At the r2SCAN+U+rVV10 level, monoclinic Hg2NiF8 (C2/m) shows a conduction-band effective mass of 2.10 m_e.
According to r2SCAN+U, monoclinic YMnCrO5 (P2_1/c) has a conduction-band effective mass of 8.70 m_e.